r²SCAN run on palladium sulfide Pd4S in P-421c, tetragonal, (112) surface finished: γ_surf = 1.16 J m-2